| Compound | Symmetry | Functional | Result |
|---|---|---|---|
| MgZn3Al3 | P63/m | DFT-r2SCAN | bare Drude plasma energy 7.78 eV; minimum unscreened plasma energy over polarizations 7.40 eV; lowest volume plasmon energy E<sub>p</sub> 13.91 eV; localised surface plasmon Q factor (−ε<sub>1</sub>/ε<sub>2</sub>) for 633 nm light 1.8; solar absorptance of an opaque sample 12 %; T<sub>vis</sub> of a 10 nm film 10 % |
| KNdS2 | R-3m | r2SCAN+rVV10 | K 3p orbital occupancy per atom 6.0; barycentre of the filled part of the K 3p band referenced to the valence band edge E<sub>v</sub> -12.56 eV; Nd 5d orbital occupancy per atom 1.8; S 3p orbital occupancy per atom 4.9; barycentre of the filled part of the S 3p band referenced to the valence band edge E<sub>v</sub> -1.24 eV |
| TcCaO<sub>4</sub>Br | C2/m | DFT-r2SCAN | shortest Tc–O distance 1.71 Å; shortest Ca–O distance 2.35 Å; shortest Ca–Br distance 2.83 Å |
| GaIrHf | Pnma | DFT-r2SCAN | bare Drude plasma energy 4.19 eV; minimum unscreened plasma energy over polarizations 3.29 eV; lowest volume plasmon energy E<sub>p</sub> 19.39 eV; solar absorptance of an opaque sample 44 %; T<sub>vis</sub> of a 10 nm film 28 %; width of the energy range where the principal components of Re ε differ in sign 0.00 eV |
| Ac2MnCrO6 | Cmmm | r2SCAN+U | D(E<sub>F</sub>) with spin-orbit interaction 0.04 per eV per atom |
| Nd2NCl2F | Ibam | DFT-r2SCAN | conduction-band effective mass along a 0.52 m_0; electron effective mass m<sub>e</sub>* along the c direction 0.57 m_0; conduction-band effective mass along b 0.95 m_0 |
| VAg<sub>2</sub>TlS<sub>4</sub> | I-42m | DFT-r2SCAN | calculated E<sub>g</sub> 0.25 eV |
| ZnPtTiMg | F-43m | DFT-r2SCAN | elastic modulus c<sub>11</sub> 166 GPa; elastic modulus c<sub>12</sub> 128 GPa; elastic modulus c<sub>44</sub> 112 GPa |
| SnAg<sub>3</sub>Y<sub>2</sub>Se<sub>6</sub> | C2/m | DFT-r2SCAN | average atomic basin volume of silver from Bader analysis 19.8 Å3; average atomic basin volume of yttrium from Bader analysis 15.2 Å3; average atomic basin volume of tin from Bader analysis 20.6 Å3; average atomic basin volume of selenium from Bader analysis 29.4 Å3 |
| Zn4B6O12S | I-43m | r2SCAN shifted to the HSE06 gap | direct absorption onset at α = 10 μm⁻¹ 7.05 eV; coefficient of direct absorption for 589 nm light 0.00 per μm; maximum theoretical PV efficiency for a 0.5-micrometer-thick absorber (direct absorption only) 0.0 % |
| La2ZrPt3Ge4 | P-4m2 | DFT-r2SCAN | shortest Pt–Ge distance 2.51 Å; shortest Zr–Ge distance 2.71 Å; shortest La–Pt distance 3.31 Å |
| K3Li2CdF9 | P-3m1 | DFT-HSE06 | calculated minimum direct band gap 0.15 eV |
| Sr3CaY3Se8 | R-3m | r2SCAN+rVV10 | absorptive part of the interband relative permittivity at 3 eV 0.33; absorptive part of the interband relative permittivity at 5 eV 4.9 |
| PrGeSi | Imma | DFT-r2SCAN | partial DOS of Pr 5d states at E<sub>F</sub> per eV and Pr atom 0.43; partial DOS of Ge 4s states at E<sub>F</sub> per eV and Ge atom 0.10; partial DOS of Ge 4p states at E<sub>F</sub> per eV and Ge atom 0.24; partial DOS of Si 3p states at E<sub>F</sub> per eV and Si atom 0.21 |
| BaMgSn | Pnma | DFT-r2SCAN | shear modulus of elasticity 23.7 GPa; Young's modulus of elasticity 57.8 GPa; Poisson coefficient 0.22; volumetric mass density 4.77 g/cm^3; bulk modulus under hydrostatic loading 33.2 GPa; universal anisotropy index A^U 1.1 |
| VSiO<sub>3</sub> | C2/c | r2SCAN with spin–orbit coupling | MAE/V 0.031 MJ/m³; magnetocrystalline anisotropy energy 0.010 meV per magnetic atom |
| ZrCe<sub>2</sub>Sr<sub>3</sub>N<sub>6</sub> | C2/m | DFT-r2SCAN | energy above the ground-state hull 9 meV per atom; cohesive energy 5.42 eV atom⁻¹; volumetric mass density 6.12 g/cm^3 |
| ThRb<sub>3</sub>Br<sub>7</sub> | Cm | r2SCAN+rVV10 | mean atomic volume 39.0 Å³/atom |
| AsF3 | Pna21 | r2SCAN+rVV10 | electron effective mass m<sub>e</sub>* along the c direction 1.0 m_0; conduction-band effective mass along b 2.0 m_0; conduction-band effective mass along a 3.9 m_0 |
| PuSc<sub>2</sub>Li<sub>3</sub>Te<sub>6</sub> | C2/m | r2SCAN+rVV10 | magnitude of the Pu spin magnetic moment with spin-orbit coupling 4.75 Bohr magnetons |
| Hf2Pt9Al | P4/mmm | DFT-r2SCAN | EFG V<sub>zz</sub> (Al) -0.02 ×10²¹ V/m² |
| Ho<sub>2</sub>NdRb<sub>3</sub>Te<sub>6</sub> | C2/m | r2SCAN+rVV10 | mean atomic volume 37.1 Å³/atom |
| TiCuZnSn | Pmmm | DFT-r2SCAN | absorptive part of the interband relative permittivity at 3 eV 13; absorptive part of the interband relative permittivity at 5 eV 13 |
| Pu<sub>2</sub>KCl<sub>6</sub> | P-31m | r2SCAN+rVV10 | shortest Pu–Cl distance 2.79 Å; shortest K–Cl distance 3.10 Å |
| AuSrBa<sub>4</sub> | P2<sub>1</sub>/m | DFT-r2SCAN | Ba 5p orbital occupancy per atom 6.0; mean energy of the filled barium 5p states measured from the Fermi level -14.58 eV; Au 5d orbital occupancy per atom 9.8; mean energy of the filled gold 5d states measured from the Fermi level -4.58 eV |
| Na<sub>3</sub>BS<sub>3</sub> | C2/c | DFT-r2SCAN | splitting of the top two valence bands 0.00 eV |
| ZnRh<sub>5</sub>Mg<sub>4</sub> | P4/mmm | DFT-r2SCAN | formation energy per atom -0.46 eV atom⁻¹ |
| Pu<sub>2</sub>AcCs<sub>2</sub>O<sub>7</sub> | P1 | DFT-r2SCAN | mean atomic volume 19.0 Å³/atom |
| In<sub>3</sub>Ag<sub>2</sub>RhLa<sub>3</sub> | P-62m | DFT-r2SCAN | ρ × λ (worst axis) 20.6 ×10⁻¹⁶ Ω m² |
| VInO<sub>4</sub> | C2/m | DFT-r2SCAN | magnitude of the V quadrupole coupling constant 4.29 MHz; maximum vanadium nuclear quadrupole resonance (NQR) frequency 0.875 MHz |
| GaZnNaF<sub>6</sub> | P-31c | DFT-HSE06 | calculated minimum direct band gap 7.55 eV; calculated band gap including spin-orbit coupling 7.51 eV |
| Y<sub>2</sub>OTe<sub>2</sub> | Ibam | r2SCAN+rVV10 | average atomic basin volume of yttrium from Bader analysis 15.2 Å3; average atomic basin volume of oxygen from Bader analysis 14.0 Å3; average atomic basin volume of tellurium from Bader analysis 39.8 Å3 |